Computed values

r²SCAN predicts that Th2Hg3Sn3 in Pmmm has a unscreened plasma energy of free electrons of 5.04 eV, a least unscreened plasma energy over polarisations of 4.83 eV, a lowest plasmon of 12.98 eV, a plasmonic quality −ε1/ε2 at 633 nm of 0.62, a sunlight absorbed by an opaque piece of 30 % and a daylight through a 10 nm film of 25 %.

r²SCAN predicts that Ca5GaAl4Si5 (calcium gallium aluminum silicide) in P-6m2 has a unscreened plasma energy of free electrons of 3.60 eV, a least unscreened plasma energy over polarisations of 2.35 eV, a lowest plasmon of 13.84 eV, a sunlight absorbed by an opaque piece of 55 %, a daylight through a 10 nm film of 40 % and a width of hyperbolic range of 0.00 eV.

r²SCAN predicts that intermetallic Mg5Pt4Ga in P4/mmm has a unscreened plasma energy of free electrons of 6.56 eV, a least unscreened plasma energy over polarisations of 6.18 eV, a lowest plasmon of 15.06 eV, a plasmonic quality −ε1/ε2 at 633 nm of 1.3, a sunlight absorbed by an opaque piece of 22 % and a daylight through a 10 nm film of 27 %.

r²SCAN predicts that HfPt9Sn2 in P4/mmm has a unscreened plasma energy of free electrons of 2.01 eV, a least unscreened plasma energy over polarisations of 1.74 eV, a lowest plasmon of 22.92 eV, a sunlight absorbed by an opaque piece of 43 %, a daylight through a 10 nm film of 11 % and a width of hyperbolic range of 0.00 eV.

r²SCAN gives Sc3MgPd12 in P4/mmm a unscreened plasma energy of free electrons of 4.46 eV, a least unscreened plasma energy over polarisations of 3.88 eV, a lowest plasmon of 8.92 eV, a sunlight absorbed by an opaque piece of 43 %, a daylight through a 10 nm film of 12 % and a width of hyperbolic range of 0.00 eV.

r²SCAN predicts that YPd9Zn2 in P4/mmm has a unscreened plasma energy of free electrons of 3.96 eV, a least unscreened plasma energy over polarisations of 3.43 eV, a sunlight absorbed by an opaque piece of 38 %, a daylight through a 10 nm film of 20 %, a width of hyperbolic range of 0.00 eV and a mean interband ε2 from 800 to 2500 nm of 37.

r²SCAN predicts that intermetallic Y2PdPt in P4/mmm has a unscreened plasma energy of free electrons of 6.45 eV, a least unscreened plasma energy over polarisations of 6.36 eV, a lowest plasmon of 11.51 eV, a plasmonic quality −ε1/ε2 at 633 nm of 0.52, a sunlight absorbed by an opaque piece of 39 % and a daylight through a 10 nm film of 46 %.

r²SCAN gives intermetallic Mg5Pt2AgIn2 in P4/mbm a unscreened plasma energy of free electrons of 5.15 eV, a least unscreened plasma energy over polarisations of 4.40 eV, a lowest plasmon of 11.28 eV, a plasmonic quality −ε1/ε2 at 633 nm of 1.6, a sunlight absorbed by an opaque piece of 19 % and a daylight through a 10 nm film of 27 %.

r²SCAN predicts that Sr2In7Si (strontium indium silicide) in P-4m2 has a unscreened plasma energy of free electrons of 4.25 eV, a least unscreened plasma energy over polarisations of 1.47 eV, a lowest plasmon of 11.10 eV, a plasmonic quality −ε1/ε2 at 633 nm of 0.01, a sunlight absorbed by an opaque piece of 36 % and a daylight through a 10 nm film of 17 %.

r²SCAN predicts that Hf8CN4 in R-3m has a unscreened plasma energy of free electrons of 3.50 eV, a least unscreened plasma energy over polarisations of 3.25 eV, a lowest plasmon of 18.79 eV, a sunlight absorbed by an opaque piece of 46 %, a daylight through a 10 nm film of 25 % and a width of hyperbolic range of 0.00 eV.

r²SCAN predicts that TiNi12Si3 in P4/mmm has a unscreened plasma energy of free electrons of 1.88 eV, a least unscreened plasma energy over polarisations of 1.58 eV, a lowest plasmon of 19.36 eV, a plasmonic quality −ε1/ε2 at 633 nm of 0.33, a sunlight absorbed by an opaque piece of 36 % and a daylight through a 10 nm film of 17 %.

r²SCAN gives intermetallic ZrIrSn in P-62c a unscreened plasma energy of free electrons of 1.77 eV, a least unscreened plasma energy over polarisations of 1.08 eV, a lowest plasmon of 16.82 eV, a sunlight absorbed by an opaque piece of 49 %, a daylight through a 10 nm film of 18 % and a width of hyperbolic range of 0.00 eV.

r²SCAN predicts that ScFeB4 (scandium iron boride) in Pbam has a unscreened plasma energy of free electrons of 2.68 eV, a least unscreened plasma energy over polarisations of 2.53 eV, a lowest plasmon of 22.79 eV, a sunlight absorbed by an opaque piece of 51 %, a daylight through a 10 nm film of 29 % and a width of hyperbolic range of 0.00 eV.

r²SCAN+rVV10 gives InTiS2 (indium titanium sulfide) in P3m1 a unscreened plasma energy of free electrons of 4.37 eV, a least unscreened plasma energy over polarisations of 1.91 eV, a lowest plasmon of 7.89 eV, a plasmonic quality −ε1/ε2 at 633 nm of 0.17, a sunlight absorbed by an opaque piece of 47 % and a daylight through a 10 nm film of 42 %.

r²SCAN gives BaPtZnGe2 (barium platinum zinc germanide) in I-4m2 a unscreened plasma energy of free electrons of 4.52 eV, a least unscreened plasma energy over polarisations of 4.10 eV, a lowest plasmon of 12.52 eV, a sunlight absorbed by an opaque piece of 46 %, a daylight through a 10 nm film of 23 % and a width of hyperbolic range of 0.00 eV.

r²SCAN predicts that Sc3Cu2Cd in P4/mmm has a unscreened plasma energy of free electrons of 4.91 eV, a least unscreened plasma energy over polarisations of 4.77 eV, a lowest plasmon of 12.67 eV, a plasmonic quality −ε1/ε2 at 633 nm of 0.16, a sunlight absorbed by an opaque piece of 45 % and a daylight through a 10 nm film of 42 %.

r²SCAN gives intermetallic La2NiAl in R3m a unscreened plasma energy of free electrons of 3.28 eV, a least unscreened plasma energy over polarisations of 3.20 eV, a lowest plasmon of 12.15 eV, a plasmonic quality −ε1/ε2 at 633 nm of 0.10, a sunlight absorbed by an opaque piece of 39 % and a daylight through a 10 nm film of 19 %.

r²SCAN predicts that intermetallic Ba3Ag3In8 in Immm has a unscreened plasma energy of free electrons of 3.28 eV, a least unscreened plasma energy over polarisations of 2.99 eV, a lowest plasmon of 10.15 eV, a plasmonic quality −ε1/ε2 at 633 nm of 0.24, a sunlight absorbed by an opaque piece of 39 % and a daylight through a 10 nm film of 21 %.

r²SCAN predicts that intermetallic SrYNi2In4 in Amm2 has a unscreened plasma energy of free electrons of 3.71 eV, a least unscreened plasma energy over polarisations of 3.45 eV, a lowest plasmon of 12.14 eV, a plasmonic quality −ε1/ε2 at 633 nm of 0.09, a sunlight absorbed by an opaque piece of 43 % and a daylight through a 10 nm film of 26 %.

r²SCAN predicts that BaSrIn in I4mm has a unscreened plasma energy of free electrons of 3.20 eV, a least unscreened plasma energy over polarisations of 2.52 eV, a lowest plasmon of 8.65 eV, a plasmonic quality −ε1/ε2 at 633 nm of 0.66, a sunlight absorbed by an opaque piece of 42 % and a daylight through a 10 nm film of 48 %.

r²SCAN predicts that Ca2Ir2ZnGa3 in Cm has a unscreened plasma energy of free electrons of 4.37 eV, a least unscreened plasma energy over polarisations of 2.05 eV, a lowest plasmon of 14.11 eV, a plasmonic quality −ε1/ε2 at 633 nm of 0.73, a sunlight absorbed by an opaque piece of 39 % and a daylight through a 10 nm film of 36 %.

r²SCAN+rVV10 gives Ba2Ag4GeBi3 in P-4m2 a unscreened plasma energy of free electrons of 3.55 eV, a least unscreened plasma energy over polarisations of 2.29 eV, a lowest plasmon of 10.87 eV, a sunlight absorbed by an opaque piece of 48 %, a daylight through a 10 nm film of 34 % and a width of hyperbolic range of 0.01 eV.

r²SCAN predicts that beta-Nb2C has a unscreened plasma energy of free electrons of 3.20 eV, a least unscreened plasma energy over polarisations of 2.99 eV, a lowest plasmon of 21.80 eV, a sunlight absorbed by an opaque piece of 45 %, a daylight through a 10 nm film of 19 % and a width of hyperbolic range of 0.00 eV.

r²SCAN predicts that intermetallic IrPdIn2 in P4/mmm has a unscreened plasma energy of free electrons of 6.05 eV, a least unscreened plasma energy over polarisations of 5.45 eV, a lowest plasmon of 14.47 eV, a sunlight absorbed by an opaque piece of 44 %, a daylight through a 10 nm film of 31 % and a width of hyperbolic range of 0.00 eV.

r²SCAN gives Mg6AgIn in P-6m2 a unscreened plasma energy of free electrons of 5.57 eV, a least unscreened plasma energy over polarisations of 5.51 eV, a lowest plasmon of 11.08 eV, a plasmonic quality −ε1/ε2 at 633 nm of 1.3, a sunlight absorbed by an opaque piece of 18 % and a daylight through a 10 nm film of 17 %.

r²SCAN gives intermetallic Mg3MoPd12 in P4/mmm a unscreened plasma energy of free electrons of 3.36 eV, a least unscreened plasma energy over polarisations of 2.47 eV, a plasmonic quality −ε1/ε2 at 633 nm of 0.40, a sunlight absorbed by an opaque piece of 34 %, a daylight through a 10 nm film of 20 % and a width of hyperbolic range of 0.00 eV.

r²SCAN gives UIr2Si2 (uranium iridium silicide) in I4/mmm a unscreened plasma energy of free electrons of 2.49 eV, a least unscreened plasma energy over polarisations of 1.50 eV, a lowest plasmon of 18.70 eV, a sunlight absorbed by an opaque piece of 47 %, a daylight through a 10 nm film of 23 % and a width of hyperbolic range of 0.00 eV.

r²SCAN gives intermetallic Sr3Mg11 in Immm a unscreened plasma energy of free electrons of 3.81 eV, a least unscreened plasma energy over polarisations of 3.50 eV, a lowest plasmon of 9.67 eV, a plasmonic quality −ε1/ε2 at 633 nm of 1.3, a sunlight absorbed by an opaque piece of 23 % and a daylight through a 10 nm film of 33 %.

When CsC8 (phase not stated) is measured, the plasma energy is 2 eV (single crystal, along c, approximate, effective Drude value, E parallel to c, polarized optical reflectance). r²SCAN predicts that CsC8 (cesium carbide) in P6/mmm has a unscreened plasma energy of free electrons of 3.89 eV, a least unscreened plasma energy over polarisations of 0.94 eV, a lowest plasmon of 2.35 eV, a width of clear window above plasmon of 0.73 eV, a plasmonic quality −ε1/ε2 at 633 nm of 1.5 and a sunlight absorbed by an opaque piece of 53 %.

r²SCAN gives intermetallic MgTiPd6 in P4/mmm a unscreened plasma energy of free electrons of 4.51 eV, a least unscreened plasma energy over polarisations of 3.74 eV, a lowest plasmon of 8.63 eV, a plasmonic quality −ε1/ε2 at 633 nm of 0.10, a sunlight absorbed by an opaque piece of 38 % and a daylight through a 10 nm film of 13 %.

r²SCAN predicts that intermetallic ZnGa2 in I4/mmm has a unscreened plasma energy of free electrons of 12.05 eV, a least unscreened plasma energy over polarisations of 11.63 eV, a lowest plasmon of 13.56 eV, a plasmonic quality −ε1/ε2 at 633 nm of 3.0, a sunlight absorbed by an opaque piece of 8 % and a daylight through a 10 nm film of 9 %.

r²SCAN gives ZnGaSn in I4mm a unscreened plasma energy of free electrons of 10.17 eV, a least unscreened plasma energy over polarisations of 8.55 eV, a lowest plasmon of 13.43 eV, a plasmonic quality −ε1/ε2 at 633 nm of 2.6, a sunlight absorbed by an opaque piece of 9 % and a daylight through a 10 nm film of 10 %.